First-principles data

When the 11 O atoms (those within 4 Å of the defect) at an O vacancy (charge +2; the missing O was bonded to 1 In and 3 Zn; nearest metals Zn at 2.3 Å, In at 2.3 Å, Zn at 2.6 Å, Zn at 2.7 Å and Zn at 2.7 Å) in a-InZnO (In:Zn = 1:3) is calculated with r²SCAN (remark: not checked against measurements; a learned potential made the glass; without the cell's charged background, about 0.2 eV higher per unit of positive charge), the mean O 1s ΔBE (initial state, same atoms, defective minus defect-free) is 0.24 eV.
We ran r²SCAN on the 13 non-hydroxyl O atoms (those within 4 Å of the defect) at interstitial H (charge -1; as a hydroxyl; nearest metals Ga at 2.5 Å, Zn at 2.5 Å, Zn at 2.5 Å, Zn at 2.6 Å and Ga at 2.7 Å) in a-GaZnO (Ga:Zn = 2:1) (remark: not checked against measurements; a learned potential made the glass; metals trap two of the electrons; includes a lasting rearrangement of the glass; without the cell's charged background, about 0.2 eV higher per unit of positive charge) and found that its mean O 1s ΔBE (initial state, same atoms, defective minus defect-free) is 0.02 eV.
We ran r²SCAN on the 11 non-hydroxyl O atoms (those within 4 Å of the defect) at interstitial H (charge -1; as a hydroxyl; nearest metals Ga at 2.4 Å, In at 2.5 Å, In at 2.8 Å, In at 3.0 Å and In at 3.6 Å) in amorphous In-Ga-Zn-O (In:Ga:Zn = 3:2:1) (remark: not checked against measurements; a learned potential made the glass; it may ionize in a larger cell; metals trap two of the electrons, and in HSE06 such forms are almost never as stable as charge +1; without the cell's charged background, about 0.2 eV higher per unit of positive charge) and found that its mean O 1s ΔBE (initial state, same atoms, defective minus defect-free) is -0.09 eV.
When the 13 non-hydroxyl O atoms (those within 4 Å of the defect) at interstitial H (charge +1; as a hydroxyl; nearest metals Ga at 2.5 Å, In at 2.6 Å, Ga at 2.6 Å, Ga at 2.7 Å and In at 2.8 Å) in amorphous In-Ga oxide (In:Ga = 1:5) is calculated with r²SCAN (remark: not checked against measurements; a learned potential made the glass; without the cell's charged background, about 0.2 eV higher per unit of positive charge), the mean O 1s ΔBE (initial state, same atoms, defective minus defect-free) is 0.18 eV.
When the 13 O atoms (those within 4 Å of the defect) at an O vacancy (charge +2; the missing O was bonded to 2 In and 2 Zn; nearest metals In at 2.4 Å, In at 2.4 Å, Zn at 2.6 Å, Zn at 3.4 Å and Zn at 3.5 Å) in amorphous In-Ga-Zn oxide (In:Ga:Zn = 2:1:3) is calculated with r²SCAN (remark: not checked against measurements; a learned potential made the glass; without the cell's charged background, about 0.2 eV higher per unit of positive charge), the mean O 1s ΔBE (initial state, same atoms, defective minus defect-free) is 0.22 eV.
We ran r²SCAN on the 12 non-hydroxyl O atoms (those within 4 Å of the defect) at interstitial H (charge +1; as a hydroxyl; nearest metals Zn at 2.3 Å, Zn at 2.5 Å, In at 2.7 Å, In at 2.7 Å and In at 2.7 Å) in a-InZnO (In:Zn = 1:2) (remark: not checked against measurements; a learned potential made the glass; without the cell's charged background, about 0.2 eV higher per unit of positive charge) and found that its mean O 1s ΔBE (initial state, same atoms, defective minus defect-free) is 0.16 eV.
We ran r²SCAN on the 17 non-hydroxyl O atoms (those within 4 Å of the defect) at two interstitial H from a split H2 (charge 0; as one H on metal and a hydroxyl; the metals nearest to either H are In at 1.9 Å, In at 2.0 Å, In at 2.5 Å, In at 2.6 Å and In at 2.7 Å) in amorphous In-Ga-Zn oxide (In:Ga:Zn = 10:1:1) (remark: not checked against measurements; a learned potential made the glass) and found that its mean O 1s ΔBE (initial state, same atoms, defective minus defect-free) is 0.06 eV.
We ran r²SCAN on the 12 non-hydroxyl O atoms (those within 4 Å of the defect) at interstitial H (charge -1; as a hydroxyl; nearest metals Ga at 2.6 Å, In at 2.7 Å, In at 2.7 Å, In at 2.8 Å and Ga at 3.0 Å) in a-InGaO (In:Ga = 2:1) (remark: not checked against measurements; a learned potential made the glass; it may ionize in a larger cell; metals trap two of the electrons, and in HSE06 such forms are almost never as stable as charge +1; without the cell's charged background, about 0.2 eV higher per unit of positive charge) and found that its mean O 1s ΔBE (initial state, same atoms, defective minus defect-free) is 0.03 eV.